| Compound | Symmetry | System | Method | Remark | Result |
|---|---|---|---|---|---|
| Ca₃O₂ | Cmcm | - | r²SCAN | the magnetic order is undecided | largest atomic moment 0.05 μB; magnetisation 0.01 T; size of the spin polarisation at Fermi level 13 % |
| CoSnWO₆ | P4̄2₁m | - | r²SCAN+U+rVV10 | the magnetic order is undecided | largest atomic moment 2.56 μB; magnetisation 0.34 T; lead of parallel spins over the best other order 0.0 meV per magnetic atom |
| NiGaSbS₄ | Pmc2₁ | - | r²SCAN+rVV10 | - | largest atomic moment 1.42 μB; magnetisation 0.00 T; lead of parallel spins over the best other order -8.7 meV per magnetic atom |
| CsFeSe₂ | C2/c | (021)-oriented surface | r²SCAN | - | surface energy 0.33 J/m² |
| Hf₄NiB | P6̄ | - | r²SCAN | - | volume 17.0 Å³ per atom |
| Cu₂SnO₅ | P2/c | - | r²SCAN+rVV10 | - | density 5.59 g/cm³; energy above competing phases 324 meV/atom; cohesive energy 4.07 eV/atom |
| Co2NbSi | P63/mmc | - | r²SCAN | - | formation energy -0.43 eV per atom |
| CaHf₂O₅ | P2₁/c | - | r²SCAN | - | shear modulus 110 GPa; Young's modulus 277 GPa |